HISS gives Cu on the Si site in beta-SiC (net spin 3 μB at charge 0 and 2 μB at charge -1) (remark: the spin is unsure; such values missed their lab check) an emission width at 0 K (electron capture at charge 0) of 0.30 eV and an emission width at 0 K (hole capture at charge -1) of 0.33 eV. HSE06 gives a complex of C on the O site and interstitial Cu in alpha-quartz SiO2 (net spin 1 μB at charge 0 and 0 μB at charge -1, in a metastable form at charge -1) (remark: such values missed their lab check) an emission width at 0 K (electron capture at charge 0) of 0.59 eV and an emission width at 0 K (hole capture at charge -1) of 0.61 eV. r2SCAN predicts that a complex of a Si substitutional and a lattice vacancy in cubic C [Fd-3m] (net spin 2 μB at charge 0 and 1 μB at charge -1) (remark: such values missed their lab check) has an emission width at 0 K (electron capture at charge 0) of 0.13 eV and an emission width at 0 K (hole capture at charge -1) of 0.19 eV.